DFT results

When orthorhombic Hg2ZnTe3 (Imm2) is calculated with PBE+D3 (remark: without LO-TO splitting), the highest zone-center phonon frequency is 184 cm⁻¹.
When triclinic ZrVTeS7 (P1) is calculated with SevenNet-l3i5 (machine-learned potential), the bulk modulus is 37 GPa.